Computed values

An O atom (bonded to 2 In and 1 Ga; 3.55 Å from the defect) at interstitial H (charge +1; as a hydroxyl; nearest metals Ga at 2.5 Å, In at 2.7 Å, In at 2.7 Å, In at 2.8 Å and Zn at 3.1 Å) in a-InGaZnO4 (low density, 5.53 g/cc) was studied in r2SCAN meta-GGA (remark: not checked against measurements; a learned potential made the glass; without the cell's charged background, about 0.2 eV higher per unit of positive charge; with the core hole its sign may differ), where its ΔEB(O 1s, initial state) with respect to the pristine-film O average equals -0.34 eV and its change in the atom's initial-state O 1s binding energy on introducing the defect equals 0.11 eV.

An O atom (bonded to 3 In and 1 Zn; 3.58 Å from the defect) at an O vacancy (charge 0; the missing O was bonded to 2 In and 1 Ga; nearest metals In at 1.7 Å, In at 1.8 Å, Ga at 2.2 Å, In at 3.6 Å and Zn at 3.8 Å) in amorphous mixed oxide of indium, gallium and zinc in the atomic proportions 10:1:1 was studied in r2SCAN meta-GGA (remark: not checked against measurements; a learned potential made the glass; it may ionize in a larger cell; with the core hole its sign may differ), where its ΔEB(O 1s, initial state) with respect to the pristine-film O average equals -0.41 eV and its change in the atom's initial-state O 1s binding energy on introducing the defect equals -0.30 eV.

Within r2SCAN meta-GGA, an O atom (bonded to 3 Ga; 2.90 Å from the defect) at an O vacancy (charge +2; the missing O was bonded to 4 Ga; nearest metals Ga at 1.9 Å, Ga at 2.1 Å, Ga at 2.4 Å, Ga at 2.6 Å and Ga at 3.1 Å) in a-Ga2O3 (remark: not checked against measurements; a learned potential made the glass; without the cell's charged background, about 0.2 eV higher per unit of positive charge; with the core hole its sign may differ) is found to have a ΔEB(O 1s, initial state) with respect to the pristine-film O average of -0.03 eV and a change in the atom's initial-state O 1s binding energy on introducing the defect of 0.21 eV.

Within r2SCAN meta-GGA, an O atom (bonded to 2 In and 1 Ga; 3.03 Å from the defect) at interstitial H (charge +1; as a hydroxyl; nearest metals Ga at 2.5 Å, In at 2.6 Å, In at 2.6 Å, In at 2.9 Å and In at 2.9 Å) in amorphous InGaO_x (In/Ga = 1/2) (remark: not checked against measurements; a learned potential made the glass; includes a lasting rearrangement of the glass; without the cell's charged background, about 0.2 eV higher per unit of positive charge; with the core hole its sign may differ) is found to have a ΔEB(O 1s, initial state) with respect to the pristine-film O average of 0.36 eV and a change in the atom's initial-state O 1s binding energy on introducing the defect of 0.13 eV.

Within r2SCAN meta-GGA, an O atom (bonded to 3 In and 1 Zn; to 2 In and 1 Zn without the defect; 3.13 Å from the defect) at an O vacancy holding one H (charge -1; as H on metal; the missing O was bonded to 3 In and 1 Zn; nearest metals Zn at 1.7 Å, In at 2.1 Å, In at 2.4 Å, In at 2.5 Å and In at 3.5 Å) in amorphous mixed oxide of indium, gallium and zinc in the atomic proportions 3:1:2 (remark: not checked against measurements; a learned potential made the glass; it may ionize in a larger cell; metals trap two of the electrons, and in HSE06 such forms are almost never as stable as charge +1; without the cell's charged background, about 0.2 eV higher per unit of positive charge; with the core hole its sign may differ) is found to have a ΔEB(O 1s, initial state) with respect to the pristine-film O average of -0.20 eV and a change in the atom's initial-state O 1s binding energy on introducing the defect of -0.18 eV.

Within r2SCAN meta-GGA, an O atom (bonded to 4 In; to 3 In without the defect; 2.95 Å from the defect) at an O vacancy holding one H (charge +1; as H on metal; the missing O was bonded to 3 In; nearest metals In at 2.2 Å, In at 2.2 Å, In at 2.3 Å, In at 3.8 Å and In at 3.8 Å) in a-In2O3 (remark: not checked against measurements; a learned potential made the glass; without the cell's charged background, about 0.2 eV higher per unit of positive charge; with the core hole its sign may differ) is found to have a ΔEB(O 1s, initial state) with respect to the pristine-film O average of 0.17 eV and a change in the atom's initial-state O 1s binding energy on introducing the defect of 0.23 eV.

Within r2SCAN meta-GGA, an O atom (bonded to 1 In and 3 Zn; 3.01 Å from the defect) at interstitial H (charge -1; as H on metal; nearest metals Zn at 1.7 Å, Zn at 1.8 Å, In at 2.2 Å, Zn at 3.3 Å and Zn at 3.3 Å) in amorphous InZnO_x (In/Zn = 1/1) (remark: not checked against measurements; a learned potential made the glass; usually not the lowest form at this charge; includes a lasting rearrangement of the glass; without the cell's charged background, about 0.2 eV higher per unit of positive charge; with the core hole its sign may differ) is found to have a ΔEB(O 1s, initial state) with respect to the pristine-film O average of -0.09 eV and a change in the atom's initial-state O 1s binding energy on introducing the defect of -0.15 eV.

An O atom (bonded to 3 Ga; 2.83 Å from the defect) at an O vacancy (charge +2; the missing O was bonded to 1 In, 1 Ga and 2 Zn; nearest metals Zn at 1.7 Å, Zn at 2.1 Å, Ga at 2.3 Å, In at 2.7 Å and Zn at 3.1 Å) in amorphous mixed oxide of indium, gallium and zinc in the atomic proportions 1:1:4 was studied in r2SCAN meta-GGA (remark: not checked against measurements; a learned potential made the glass; without the cell's charged background, about 0.2 eV higher per unit of positive charge; with the core hole its sign may differ), where its ΔEB(O 1s, initial state) with respect to the pristine-film O average equals 0.60 eV and its change in the atom's initial-state O 1s binding energy on introducing the defect equals 0.51 eV.

An O atom (bonded to 2 In and 1 Ga; 3.18 Å from the defect) at an O vacancy holding one H (charge -1; as H on metal; the missing O was bonded to 1 In, 1 Ga and 1 Zn; nearest metals In at 2.2 Å, In at 2.6 Å, Ga at 3.3 Å, Zn at 3.6 Å and Ga at 3.8 Å) in amorphous mixed oxide of indium, gallium and zinc in the atomic proportions 2:1:1 was studied in r2SCAN meta-GGA (remark: not checked against measurements; a learned potential made the glass; it may ionize in a larger cell; metals trap two of the electrons, and in HSE06 such forms are almost never as stable as charge +1; includes a lasting rearrangement of the glass; without the cell's charged background, about 0.2 eV higher per unit of positive charge; with the core hole its sign may differ), where its ΔEB(O 1s, initial state) with respect to the pristine-film O average equals -0.34 eV and its change in the atom's initial-state O 1s binding energy on introducing the defect equals -0.10 eV.

An O atom (bonded to 3 Ga; 2.73 Å from the defect) at interstitial H (charge -1; as H on metal; nearest metals Ga at 1.6 Å, Ga at 1.7 Å, Ga at 2.9 Å, Ga at 3.1 Å and Ga at 3.2 Å) in amorphous mixed oxide of indium, gallium and zinc in the atomic proportions 1:4:1 was studied in r2SCAN meta-GGA (remark: not checked against measurements; a learned potential made the glass; usually not the lowest form at this charge; without the cell's charged background, about 0.2 eV higher per unit of positive charge; with the core hole its sign may differ), where its ΔEB(O 1s, initial state) with respect to the pristine-film O average equals -0.47 eV and its change in the atom's initial-state O 1s binding energy on introducing the defect equals -0.05 eV.

An O atom (bonded to 3 In; 3.19 Å from the defect) at an O vacancy (charge +2; the missing O was bonded to 4 In; nearest metals In at 2.3 Å, In at 2.5 Å, In at 2.6 Å, In at 2.7 Å and Zn at 3.2 Å) in amorphous InZnO_x (In/Zn = 5/1) was studied in r2SCAN meta-GGA (remark: not checked against measurements; a learned potential made the glass; without the cell's charged background, about 0.2 eV higher per unit of positive charge; with the core hole its sign may differ), where its ΔEB(O 1s, initial state) with respect to the pristine-film O average equals 0.02 eV and its change in the atom's initial-state O 1s binding energy on introducing the defect equals -0.03 eV.

An O atom (bonded to 2 In and 1 Zn; 3.09 Å from the defect) at interstitial H (charge -1; as H on metal; nearest metals In at 1.9 Å, In at 1.9 Å, Ga at 2.7 Å, Zn at 3.0 Å and Zn at 3.0 Å) in amorphous mixed oxide of indium, gallium and zinc in the atomic proportions 3:1:1 was studied in r2SCAN meta-GGA (remark: not checked against measurements; a learned potential made the glass; usually not the lowest form at this charge; includes a lasting rearrangement of the glass; without the cell's charged background, about 0.2 eV higher per unit of positive charge; with the core hole its sign may differ), where its ΔEB(O 1s, initial state) with respect to the pristine-film O average equals -0.35 eV and its change in the atom's initial-state O 1s binding energy on introducing the defect equals -0.17 eV.